Calculations on a neutral Cu vacancy (V_Cu) (site 2 of 5) in Cu7Ni [P2/m] (32-atom simulation cell, Ni-rich chemical potentials) with HSE (remark: doubtful: it includes the strain energy of another functional's geometry) yield a defect formation energy of 1.09 eV.